[r²SCAN on r²SCAN+rVV10 geometries] (0001) face of beta-Si3N4 bearing 6.0 NH2 and 6.0 NH species per square nanometre, surface N atom (bonded to 2 H and Si, and to Al of the adsorbate; donating an H bond to N; level with the adsorbate-free surface's top heavy atom; one of 2 alike) beside the adsorbed product of the step N-H* + AlMe2Cl → N-AlMeCl* + CH4, areal coverage of 0.67 per square nanometer (remark: the product may have lower forms): Bader charge of N (ground state) = -1.68 e, Bader charge of N (with the core hole, counting its charge) = -1.45 e, range of the initial-state N 1s shifts over the like atoms (highest less lowest) = 0.24 eV